Calculations on MgLaAg$_2$Cu$_2$ (P-3m1) with DFT-PBEsol yield a formation energy of -0.13 eV/atom.